{"formula": "MgAg2Zn(1 1 0) surface", "sg": "Fm-3m", "case": "9.0 Å thick", "xc": "vdW-DF3-opt2", "density of states within about 0.2 eV of the Fermi level [states/eV per atom]": 0.348}
{"formula": "distrontium silicate (Sr2SiO4)", "sg": "Fddd", "case": "(0 1 0) slab, 12.7 Å thick", "xc": "DFT (LDA)", "remark": "doubtful: it includes the strain energy of another functional's geometry", "surface energy [J/m2]": 1.25}
{"formula": "WAl5", "sg": "P6322", "case": "Cu substitutional on W, site fraction 1/6", "xc": "DFT-r2SCAN", "lattice constant a [Å]": 4.854, "lattice constant c [Å]": 8.899, "mean distance from the doped site to its 12 nearest neighbours [Å]": 2.785, "change in volume per atom [%]": 0.151}
{"formula": "ZrTa2", "sg": "P63/mmc", "xc": "HISS", "density of states within about 0.4 eV of the Fermi level [states/eV per atom]": 1.385}
{"formula": "Ti5Se8", "sg": "C2/m", "case": "S substitutional on Se (site 3 of 3), site fraction 1/16", "xc": "r2SCAN+SOC", "density of states within about 0.4 eV of the Fermi level [states/eV per atom]": 0.648}
{"formula": "Ni7GaAs2", "sg": "I4/mmm", "case": "P substitutional on As, site fraction 1/10", "xc": "DFT-r2SCAN", "substitution energy [eV]": -0.97}
{"formula": "trichromium dicarbide (Cr3C2)", "sg": "Cmcm", "case": "Mo substitutional on Cr (site 2 of 2), site fraction 1/18", "xc": "DFT-HSE06", "substitution energy [eV]": -0.73}
{"formula": "La4Au3Ag", "sg": "Pm", "case": "Cd substitutional on Ag, site fraction 1/4", "xc": "DFT-r2SCAN", "density of states within about 0.4 eV of the Fermi level [states/eV per atom]": 0.859}